At the WC level, a rhenium-for-niobium substitution (ReNb) in A15 Nb3Si (substitution level 1/24) shows an electronic density of states near the Fermi level (within about 0.4 eV) of 1.009 states/eV per atom.
At the HISS level, a phosphorus-for-selenium substitution (PSe) in CaYSe2 (#166) (substitution level 1/14) shows an electronic density of states near the Fermi level (within about 0.4 eV) of 0.296 states/eV per atom.
At the GGA-PBEsol level, RhGa4Al (#140) shows an electronic density of states near the Fermi level (within about 0.4 eV) of 0.355 states/eV per atom and an ω_max(Γ) of the simulation cell of 407.2 1/cm.
At the GGA-PBEsol level, NbMoW5 (#8) shows an electronic density of states near the Fermi level (within about 0.4 eV) of 0.438 states/eV per atom and an E_mix (ref. NbMo6 and NbW6, both R-3m) of -2.580 meV atom⁻¹.
According to MS1, Ce2Br5 (#11) (remark: doubtful: the run may have ended in a false, metastable or unconverged electronic or spin state) has an electronic density of states near the Fermi level (within about 0.4 eV) of 0.708 states/eV per atom.
At the r²SCAN level, a copper-for-palladium substitution (CuPd) (next to 4 Mn and 8 Pt) in MnPt4Pd3 (#12) (substitution level 1/12) shows an electronic density of states near the Fermi level (within about 0.4 eV) of 1.063 states/eV per atom, a spin polarization ratio near the Fermi energy of 4.49 %, a net μ_spin per cell of 21.78 Bohr magnetons and a largest on-site spin moment of 4.130 Bohr magnetons.
According to GGA-PBEsol, YAuGe (#63) has an electronic density of states near the Fermi level (within about 0.4 eV) of 0.443 states/eV per atom.
According to HSE, a cadmium-for-zinc substitution (CdZn) in Ba2PtCuZn6 (#166) (substitution level 1/18) has an electronic density of states near the Fermi level (within about 0.4 eV) of 0.442 states/eV per atom.
According to vdW-DF3-opt2, ordered Sn0.4Si0.6 (#8) has an electronic density of states near the Fermi level (within about 0.4 eV) of 0.091 states/eV per atom.
According to GGA-PBEsol, Ti6Al2C (Fm-3m) has an electronic density of states near the Fermi level (within about 0.4 eV) of 1.067 states/eV per atom, a spin polarization ratio near the Fermi energy of -4.31 % and a largest on-site spin moment of 0.149 Bohr magnetons.
According to revTPSS, a gallium-for-aluminum substitution (GaAl) (site 2 of 5) in CoAl7 (#10) (substitution level 1/28) has an electronic density of states near the Fermi level (within about 0.4 eV) of 0.454 states/eV per atom.
According to HSEsol, Ag5Cu (P4/mmm) has an electronic density of states near the Fermi level (within about 0.4 eV) of 0.232 states/eV per atom.